Simulation summary

Compound, Case, Method, Remark, a-axis lattice parameter [Å]
zinc blende GaN with Be on 25% of the cation sites and Si on 25% of the cation sites, "stress-free, one quasi-random Ga24Be12Si12N48 cell", PBEsol, not checked against measurements, 4.288
"(Sr, Zr)-codoped AlN in the rocksalt structure (4.17% and 4.17% of cation sites, respectively)", "stress-free, one quasi-random Al44Sr2Zr2N48 cell", LDA, not checked against measurements, 4.105